Pt2GeSi (Pmn21, orthorhombic) | PBE | D(E) averaged from about 0.2 eV below to about 0.2 eV above E_F: 0.229 states/eV per atom
Sn3Ge5 (Cm, monoclinic), +2.25% shear strain between [010] and [100] | LAK | D(E) averaged from about 0.2 eV below to about 0.2 eV above E_F: 0.081 states/eV per atom